compound	symmetry	case	observed	theory	remark	specific surface energy [J m-2]
Pb₂Sn₄Se₃Te₃(110) surface	P2/m	3.8 Å thick film	-	PBE	doubtful: it includes the strain energy of another functional's geometry	0.39
chalcopyrite CuInSe₂(110) surface	I4̄2d	8.3 Å thick film	-	PBE	-	0.32
alumotantite (AlTaO₄)	-	(010)-oriented surface, 17.1 Å thick film	-	PBE	-	1.19
MnP-type NiSi	Pnma	(100) surface, 10.4 Å film	-	PBE	-	2.08
fcc Pt(110) surface	-	6.9 Å thick film	Pt (Fm-3m): mean surface energy = 2.28 J/m² (at the melting point)	RPBE+SOC	doubtful: it includes the strain energy of another functional's geometry	1.59
TaVO₅(010) surface	P2₁/m	5.6 Å thick film	-	PBEsol	-	0.57
Al₃P₂As(100) surface	I4̄m2	5.9 Å thick film	-	r²SCAN+D3(BJ)	doubtful: it includes the strain energy of another functional's geometry	1.17
InBi(100) surface	P4/nmm	14.9 Å thick film	-	PBEsol	doubtful: it includes the strain energy of another functional's geometry	0.50
B2 YIr(110) surface	-	9.6 Å thick film	-	LDA	doubtful: it includes the strain energy of another functional's geometry	1.91
TaWGeSi₃(010) surface	Amm2	9.2 Å thick film	-	PBE	doubtful: it includes the strain energy of another functional's geometry	2.13
HfZrO₄(100) surface	Pmmn	3.6 Å thick film	-	PBE	doubtful: it includes the strain energy of another functional's geometry	0.88
B1 PbS(001) surface	-	11.8 Å thick film	-	PET-MAD-S 1.6 (machine-learned potential)	-	0.16
TiNiGe₂(100) surface	Pmn2₁	9.7 Å thick film	-	optB88-vdW	doubtful: it includes the strain energy of another functional's geometry	1.17
β-Hg(100) surface	-	13.3 Å thick film	-	LDA	doubtful: it includes the strain energy of another functional's geometry	0.52
AuCuSn₂(112̄0) surface	P6̄m2	8.5 Å thick film	-	r2SCAN	doubtful: it includes the strain energy of another functional's geometry	0.78
HfSnO₄(010) surface	Cmmm	10.2 Å thick film	-	MACE-MPA-0+D3(BJ) (machine-learned potential)	-	1.43
In2PSb	R3m	(11-20) surface, 6.7 Å film	-	PET-OMat-S (machine-learned potential)	-	0.40
carobbiite (KF)	-	(001)-oriented surface, 16.3 Å thick film	-	PBEsol	doubtful: it includes the strain energy of another functional's geometry	0.21
Sr₂Ag₂AsPb(112̄0) surface	P6̄m2	9.4 Å thick film	-	revPBE+D3(BJ)	doubtful: it includes the strain energy of another functional's geometry	0.96
CdGeO₃(112̄0) surface	R3̄c	5.3 Å thick film	-	PET-OMAD-S (machine-learned potential)	-	0.70
beta-SrSi2	I41/amd	(100) surface, 4.4 Å film	-	PET-OMat-S (machine-learned potential)	-	0.76
ZrTiNiSi₃(010) surface	Amm2	5.6 Å thick film	-	PET-OMat-S (machine-learned potential)	-	1.75
wurtzite ZnO(101̄0) surface	-	11.2 Å thick film	-	rigid-ion Morse (force field)	-	1.22
NiAl₅(001) surface	P2/m	6.6 Å thick film	-	PET-OMat-S (machine-learned potential)	-	0.82